Computed values

Cd3SiO5 (P4/nmm) by HSE06 hybrid DFT → theoretical smallest direct band-gap energy E_g,dir 2.52 eV
orthorhombic Ba2NiCu2N2 (No. 64) by r2SCAN meta-GGA → mean atomic volume 19.9 Å3/atom
ThGe (Fm-3m) by r2SCAN meta-GGA → formation energy -0.91 eV per atom
MnP-type WP (Pnma) by r2SCAN meta-GGA → formation energy -0.39 eV per atom
Br/Si3/H stack charged with 2E13 holes/cm² by VASP (PBE, rigid bands) → ΔE_g (Stark) 34 meV, capacitance equivalent thickness 1.47 nm
rhombohedral Sr3ScGaO6 (No. 167) by r2SCAN meta-GGA → mass density 5.29 g/cc, signed distance to the hull of all other phases (positive above) 19 meV per atom, energy of cohesion 5.70 eV per atom
GeSiS3 (P21/c) by r2SCAN+rVV10 → mass density 2.82 g/cc, signed distance to the hull of all other phases (positive above) 26 meV per atom, energy of cohesion 4.17 eV per atom
rhombohedral Na3POS3 (No. 160), compare: structure by RPBE against the same structure → RPBE energy relative to the lower-energy structure reported for its trial 36 meV per atom
gallium-doped silicon (4×10¹⁴ cm⁻³) at a strain of +0.32% by VASP (r2SCAN) → binding energy 43.2 meV, root-mean-square radius √⟨r²⟩ 2.53 nm
Ga2AsP (thickness 1.1 um, dopant conc. 1E+15 cm-3) by diode avalanche simulation with ionisation coefficients from HSE06-matched PBE bands and PBE phonons → reverse breakdown voltage 47.3 V
demicheleite-(I) (BiSI), (101) surface plane by r2SCAN+rVV10 → ionization energy 6.31 eV [measured: BiSI (Pnma): ionisation energy 6.1 eV (approximate; BiOI contamination observed on sample surface)]
monoclinic TlSbF8 (No. 4), (001) surface plane by r2SCAN+rVV10 → semilocal ionisation potential IP = E_vac − E_V 11.14 eV, electron affinity (semilocal DFT) 8.45 eV
Na3VO4 (Pnma) by r2SCAN meta-GGA → mass density 3.09 g/cc, signed distance to the hull of all other phases (positive above) 17 meV per atom, energy of cohesion 4.73 eV per atom [measured: Na3VO4 (cubic): density 2.722 g/cm³]
WS2: monolayer WS2 with 3 W removed, structure 605451 by our DFT code (PBEsol) → E_rel (start = 0) -1.06 eV
monoclinic Na2In2SnO6 (No. 12) by r2SCAN+rVV10 → mean atomic volume 13.2 Å3/atom
F–Si(O)(O)–O–Si–SH dimers at +0.5% strain by Quantum ESPRESSO (PBE, equivalent core) → O 1s chemical shift -0.06 eV, ΔE_B(Si 2p) of the right atom 1.53 eV
hexagonal In2Bi (No. 194) by r2SCAN+rVV10 → mean atomic volume 28.3 Å3/atom
orthorhombic CsSrGe2 (No. 59) by DFT (PBE) → formation energy -0.36 eV per atom
CrFeP2 (Pmn21) by r2SCAN meta-GGA → maximum local magnetic moment 1.88 μB, μ_0M 0.75 T, magnitude of the spin polarization at the Fermi level 40 %, FM stabilisation energy against the most favourable competing order 12 meV per magnetic atom
cubic Re3As7 (No. 229), (211) surface plane, differently terminated by r2SCAN meta-GGA → surface energy per unit area 0.93 J/m²
delafossite LaCuO2 by a learned potential, on slabs that it relaxed and DFT didn't → area-weighted surface energy of the Wulff shape (MLIP-relaxed slabs, no DFT relaxation) 0.80 J/m², surface area share of the dominant form in the equilibrium morphology (slabs relaxed by ML potential, not DFT) 83 %, equilibrium crystal shape (ECS) flatness (slabs relaxed by ML potential, not DFT) 1, Wulff shape elongation (MLIP-relaxed slabs, no DFT relaxation) 1.45, equilibrium morphology sphericity (slabs optimised by ML potential, not by DFT) 0.84
monoclinic KLiCdO2 (No. 12) by r2SCAN meta-GGA → net magnetization 0.00 Bohr magnetons per atom
zeolitic SiO2 (framework code ATS, P = 8 bar, T = 365 K) by PBE-D3(BJ) → E_rel (referenced to the quartz form) 10.2 kJ/mol per T
tetragonal LaPdSi3 (No. 107) by r2SCAN meta-GGA → mean atomic volume 18.4 Å3/atom